a mean-field microkinetic model on optB88-vdW//rev-vdW-DF2 (worse than guessing on published processes) gives thermal ALD Rh on Rh(111), pulse sequence Rh(C5H5)(CO)2 → H2O (doses: 10 Pa for 2 s then 100 Pa for 10 s, with 5 s purges) (remark: this model missed its lab check; the model has no sink for the precursor's carbon, so any that stays limits growth; no growth of Rh, with solid C favoured; that may be false, as this functional puts deposition too far uphill) a net number of Rh atoms deposited per unit area per cycle at 200 °C of 0.00 atoms/nm² and a net number of Rh atoms deposited per unit area per cycle at 300 °C of 0.00 atoms/nm².